Relaxed structures from a DFT study of CH2CHCH2 adsorbed on Al/Co-terminated CoAl(110) precovered with 6.6 AlCl per nm²

They can include metastable forms and reference structures, such as a clean host or a free molecule. Learned potentials proposed many of the starting structures, and made any amorphous part.

A slab (Al38C3Cl6Co32H5), relaxed in rev-vdW-DF2 with the first 32 atoms held:
84
Lattice="9.8332 0 0 -3.2777 9.2708 0 0 0 25" pbc="T T F"
Al 0 0 6
Co 2.458 0 6
Al 4.917 0 6
Co 7.375 0 6
Co -0.819 2.318 6
Al 1.639 2.318 6
Co 4.097 2.318 6
Al 6.555 2.318 6
Al -1.639 4.635 6
Co 0.819 4.635 6
Al 3.278 4.635 6
Co 5.736 4.635 6
Co -2.458 6.953 6
Al 0 6.953 6
Co 2.458 6.953 6
Al 4.917 6.953 6
Co 0.819 1.159 8.007
Al 3.278 1.159 8.007
Co 5.736 1.159 8.007
Al 8.194 1.159 8.007
Al 0 3.477 8.007
Co 2.458 3.477 8.007
Al 4.917 3.477 8.007
Co 7.375 3.477 8.007
Co -0.819 5.794 8.007
Al 1.639 5.794 8.007
Co 4.097 5.794 8.007
Al 6.555 5.794 8.007
Al -1.639 8.112 8.007
Co 0.819 8.112 8.007
Al 3.278 8.112 8.007
Co 5.736 8.112 8.007
Al -0.001 0.007 10.024
Co -0.791 2.319 10.002
Al 1.642 2.32 10.033
Co 4.099 2.311 9.989
Al 6.55 2.305 9.968
Al -1.628 4.643 9.996
Co 0.834 4.624 10.041
Al 3.283 4.641 10.022
Co 5.728 4.66 9.992
Al -0.002 6.95 10.025
Co 2.451 6.95 10.026
Al 4.917 6.956 10.034
Co 7.366 6.957 10.042
Co -0.837 9.264 10.023
Al 1.624 9.257 10.016
Co 4.092 9.267 10
Al 3.315 1.151 11.935
Al 8.182 1.183 11.937
Co 7.341 3.439 11.892
Al 4.944 3.465 11.923
Co -0.806 5.76 12.032
Al 1.66 5.782 12.028
Al -1.673 8.107 12.02
Al 3.243 8.138 11.955
Co 5.744 1.162 12.082
Al -0.031 3.489 12.075
Co 2.528 3.459 12.108
Al 6.577 5.75 12.055
Co 5.707 8.155 12.118
Co 0.845 1.186 12.17
Co 4.108 5.819 12.162
Co 0.752 8.065 12.153
Al 6.675 2.497 13.878
C -0.234 5.168 13.915
C -1 6.373 13.926
Al 4.949 0.013 13.96
Al 9.646 0.194 14.039
Al 1.907 2.22 14.04
Al 3.547 4.511 14.032
Al 4.748 7.133 14.029
C -0.244 7.666 14.04
H 0.809 5.291 14.228
H -0.682 4.285 14.392
H -1.977 6.346 14.42
H -0.946 8.455 14.358
H 0.45 7.552 14.9
Cl 8.214 1.657 15.426
Cl 5.485 3.781 15.411
Cl 3.559 1.039 15.49
Cl 2.954 8.059 15.456
Cl 2.124 3.883 15.802
Cl 6.239 7.83 15.765

A slab (Al38C3Cl6Co32H5), relaxed in rev-vdW-DF2 with the first 32 atoms held:
84
Lattice="9.8332 0 0 -3.2777 9.2708 0 0 0 25" pbc="T T F"
Al 0 0 6
Co 2.458 0 6
Al 4.917 0 6
Co 7.375 0 6
Co -0.819 2.318 6
Al 1.639 2.318 6
Co 4.097 2.318 6
Al 6.555 2.318 6
Al -1.639 4.635 6
Co 0.819 4.635 6
Al 3.278 4.635 6
Co 5.736 4.635 6
Co -2.458 6.953 6
Al 0 6.953 6
Co 2.458 6.953 6
Al 4.917 6.953 6
Co 0.819 1.159 8.007
Al 3.278 1.159 8.007
Co 5.736 1.159 8.007
Al 8.194 1.159 8.007
Al 0 3.477 8.007
Co 2.458 3.477 8.007
Al 4.917 3.477 8.007
Co 7.375 3.477 8.007
Co -0.819 5.794 8.007
Al 1.639 5.794 8.007
Co 4.097 5.794 8.007
Al 6.555 5.794 8.007
Al -1.639 8.112 8.007
Co 0.819 8.112 8.007
Al 3.278 8.112 8.007
Co 5.736 8.112 8.007
Al 0.001 0.004 10.012
Co -0.79 2.32 9.998
Al 1.637 2.32 10.039
Co 4.08 2.307 10.012
Al 6.547 2.308 9.963
Co 0.831 4.626 10.05
Al 3.279 4.634 10.005
Al -1.621 4.653 10.008
Co 5.736 4.652 9.973
Co -2.456 6.961 10.037
Al 0.004 6.952 10.038
Co 2.458 6.952 10.025
Al 4.924 6.954 10.01
Co -0.831 9.267 10.049
Al 1.624 9.257 10.027
Co 4.085 9.261 10.001
Al 8.172 1.184 11.909
Co 7.344 3.435 11.894
Al 4.95 3.476 11.908
Al 3.295 1.158 11.995
Al 6.583 5.727 12.02
Al 1.678 5.794 12.013
Al -1.676 8.088 12.032
Al 3.272 8.12 11.983
Co 5.733 1.171 12.077
Al -0.064 3.501 12.071
Co -0.787 5.81 12.108
Co 4.143 5.787 12.061
Co 5.702 8.142 12.082
Co 0.825 1.144 12.162
Co 2.485 3.499 12.152
Co 0.812 8.077 12.177
Al 5.01 0.036 13.946
Al 6.668 2.481 13.877
Al 4.867 6.991 13.949
Al 9.569 0.166 13.998
Al 1.715 2.292 13.975
Al 3.54 4.547 13.988
C -0.843 6.696 13.967
C -0.501 5.306 14.072
C 0.201 7.734 14.242
H -1.839 6.961 14.337
H -1.262 4.641 14.485
H 0.503 5.074 14.454
H -0.281 8.547 14.825
H 0.961 7.284 14.902
Cl 8.291 1.728 15.37
Cl 5.326 3.612 15.386
Cl 3.253 6.119 15.636
Cl 6.149 7.879 15.76
Cl 5.381 0.172 16.05
Cl 1.963 2.114 16.1

A slab (Al38C3Cl6Co32H5), relaxed in rev-vdW-DF2 with the first 32 atoms held:
84
Lattice="9.8332 0 0 -3.2777 9.2708 0 0 0 25" pbc="T T F"
Al 0 0 6
Co 2.458 0 6
Al 4.917 0 6
Co 7.375 0 6
Co -0.819 2.318 6
Al 1.639 2.318 6
Co 4.097 2.318 6
Al 6.555 2.318 6
Al -1.639 4.635 6
Co 0.819 4.635 6
Al 3.278 4.635 6
Co 5.736 4.635 6
Co -2.458 6.953 6
Al 0 6.953 6
Co 2.458 6.953 6
Al 4.917 6.953 6
Co 0.819 1.159 8.007
Al 3.278 1.159 8.007
Co 5.736 1.159 8.007
Al 8.194 1.159 8.007
Al 0 3.477 8.007
Co 2.458 3.477 8.007
Al 4.917 3.477 8.007
Co 7.375 3.477 8.007
Co -0.819 5.794 8.007
Al 1.639 5.794 8.007
Co 4.097 5.794 8.007
Al 6.555 5.794 8.007
Al -1.639 8.112 8.007
Co 0.819 8.112 8.007
Al 3.278 8.112 8.007
Co 5.736 8.112 8.007
Co 2.471 0.012 10.026
Al 4.927 0.008 10.041
Al 1.636 2.313 10.018
Co 4.084 2.323 10.038
Al 6.541 2.302 10.016
Co 9.02 2.288 9.992
Co 0.819 4.636 9.992
Al 3.274 4.641 10.022
Co 5.708 4.631 9.99
Al 8.194 4.63 9.968
Co -2.453 6.952 9.993
Al 0.011 6.961 10.005
Co 2.478 6.971 10.033
Al 4.92 6.951 10.018
Al -3.269 9.268 10.027
Co 7.381 0.004 10.062
Al -0.019 3.472 11.921
Co 7.398 3.503 11.922
Al 1.605 5.79 11.938
Al 6.565 5.766 11.922
Al -1.62 8.078 11.943
Al 3.279 1.184 12.013
Al 4.931 3.501 12.019
Al 3.323 8.113 12.029
Al 8.225 1.185 12.05
Co 2.42 3.498 12.111
Co -0.846 5.749 12.055
Co 0.791 8.073 12.107
Co 5.79 8.077 12.113
Co 0.831 1.147 12.158
Co 5.804 1.228 12.234
Co 4.088 5.794 12.15
C 2.095 8.923 13.654
H 1.075 8.411 13.808
Al 8.094 4.476 13.88
Al 1.425 2.455 14.025
Al 3.073 4.772 14.02
Al -0.155 6.775 13.976
Al 5.132 6.781 14.021
Al -3.077 9.116 14.027
C 5.201 1.022 14.093
C 6.355 1.823 14.242
H 2.841 8.341 14.232
H 4.228 1.357 14.468
H 7.293 1.358 14.557
H 6.202 2.818 14.663
Cl -0.446 3.306 15.427
Cl 6.573 5.353 15.435
Cl 1.529 6.141 15.433
Cl -1.254 8.19 15.45
Cl 5.225 8.447 15.735
Cl 2.936 3.142 15.752

A slab (Al38C3Cl6Co32H5), relaxed in rev-vdW-DF2 with the first 32 atoms held:
84
Lattice="9.8332 0 0 -3.2777 9.2708 0 0 0 25" pbc="T T F"
Al 0 0 6
Co 2.458 0 6
Al 4.917 0 6
Co 7.375 0 6
Co -0.819 2.318 6
Al 1.639 2.318 6
Co 4.097 2.318 6
Al 6.555 2.318 6
Al -1.639 4.635 6
Co 0.819 4.635 6
Al 3.278 4.635 6
Co 5.736 4.635 6
Co -2.458 6.953 6
Al 0 6.953 6
Co 2.458 6.953 6
Al 4.917 6.953 6
Co 0.819 1.159 8.007
Al 3.278 1.159 8.007
Co 5.736 1.159 8.007
Al 8.194 1.159 8.007
Al 0 3.477 8.007
Co 2.458 3.477 8.007
Al 4.917 3.477 8.007
Co 7.375 3.477 8.007
Co -0.819 5.794 8.007
Al 1.639 5.794 8.007
Co 4.097 5.794 8.007
Al 6.555 5.794 8.007
Al -1.639 8.112 8.007
Co 0.819 8.112 8.007
Al 3.278 8.112 8.007
Co 5.736 8.112 8.007
Co 2.452 0.022 10.001
Al 4.932 0.019 10.034
Al 9.828 0.01 10.038
Al 1.641 2.312 10.033
Co 4.08 2.329 10.035
Al 6.542 2.295 10.043
Co 9.017 2.296 10.007
Al -1.635 4.638 9.98
Co 0.828 4.631 9.985
Al 3.289 4.634 10.034
Co 5.717 4.633 10.003
Al -0.003 6.947 9.976
Co 2.482 6.952 10.001
Al 4.91 6.955 10.034
Co 7.37 6.958 9.984
Co 4.111 9.264 10.043
Al -0.014 3.497 11.932
Co 7.408 3.522 11.934
Al 1.619 5.8 11.936
Al 6.584 5.785 11.935
Al -1.622 8.094 11.935
Co 0.788 8.059 11.917
Al 3.311 1.121 12.085
Co 5.713 1.116 12.138
Al 8.142 1.207 12.121
Al 4.976 3.444 12.083
Co 2.443 3.494 12.113
Co -0.816 5.795 12.064
Al 3.235 8.12 12.087
Co 5.765 8.099 12.111
Co 0.825 1.167 12.166
Co 4.107 5.791 12.166
Al 8.106 4.504 13.898
Al 0.077 7.069 13.888
Al 1.431 2.486 14.034
Al 3.074 4.78 14.035
Al 5.138 6.814 14.029
Al -3.074 9.136 14.028
C 5.324 0.993 14.181
H 4.227 0.925 14.344
H 5.702 0.029 14.563
H 5.553 3.115 14.704
C 5.818 2.102 15.03
Cl -0.369 3.412 15.419
Cl 6.645 5.48 15.435
Cl 1.633 6.274 15.418
Cl -1.215 8.283 15.415
Cl 5.234 8.466 15.707
Cl 2.88 3.166 15.757
C 6.468 1.985 16.195
H 6.746 1.012 16.602
H 6.725 2.862 16.791

A slab (Al38C3Cl6Co32H5), relaxed in rev-vdW-DF2 with the first 32 atoms held:
84
Lattice="9.8332 0 0 -3.2777 9.2708 0 0 0 25" pbc="T T F"
Al 0 0 6
Co 2.458 0 6
Al 4.917 0 6
Co 7.375 0 6
Co -0.819 2.318 6
Al 1.639 2.318 6
Co 4.097 2.318 6
Al 6.555 2.318 6
Al -1.639 4.635 6
Co 0.819 4.635 6
Al 3.278 4.635 6
Co 5.736 4.635 6
Co -2.458 6.953 6
Al 0 6.953 6
Co 2.458 6.953 6
Al 4.917 6.953 6
Co 0.819 1.159 8.007
Al 3.278 1.159 8.007
Co 5.736 1.159 8.007
Al 8.194 1.159 8.007
Al 0 3.477 8.007
Co 2.458 3.477 8.007
Al 4.917 3.477 8.007
Co 7.375 3.477 8.007
Co -0.819 5.794 8.007
Al 1.639 5.794 8.007
Co 4.097 5.794 8.007
Al 6.555 5.794 8.007
Al -1.639 8.112 8.007
Co 0.819 8.112 8.007
Al 3.278 8.112 8.007
Co 5.736 8.112 8.007
Co 2.46 0.014 10.019
Al 4.919 0.008 10.031
Co -0.807 2.295 9.993
Al 1.635 2.318 10.018
Co 4.093 2.335 10.034
Al 6.551 2.302 10.005
Al -1.632 4.643 9.975
Co 0.821 4.645 10
Al 3.276 4.639 10.035
Co 5.708 4.629 10.002
Al 4.912 6.943 10.023
Co -2.456 6.951 9.993
Al 0.006 6.968 10.012
Co 2.461 6.968 10.036
Al -3.277 9.267 10.024
Co 4.108 9.255 10.03
Al -0.018 3.485 11.935
Co 7.411 3.511 11.909
Al 6.569 5.769 11.93
Al -1.632 8.082 11.935
Al 3.263 1.196 11.995
Al 8.202 1.187 12.021
Al 1.605 5.814 11.957
Al 3.309 8.129 12.04
Co 5.767 1.163 12.087
Co 2.415 3.49 12.114
Al 4.962 3.455 12.082
Co -0.819 5.794 12.09
Co 5.763 8.066 12.106
Co 0.818 8.164 12.134
Co 0.818 1.129 12.154
Co 4.073 5.779 12.168
C 5.634 0.231 13.918
Al 8.095 4.502 13.888
Al 1.407 2.418 14.027
Al 3.049 4.728 14.033
Al 5.107 6.756 14.03
Al -0.014 6.949 13.976
Al -3.123 9.084 14.026
C 5.87 1.633 14.081
C 1.002 8.936 14.111
H 3.547 0.466 14.321
H 3.166 8.844 14.271
H 6.859 1.931 14.437
H 5.073 2.234 14.528
H 1.041 8.388 15.08
Cl -0.483 3.263 15.416
Cl 6.466 5.218 15.411
Cl 1.549 5.998 15.467
Cl -1.508 7.974 15.478
Cl 2.907 3.012 15.742
Cl 5.134 8.403 15.734
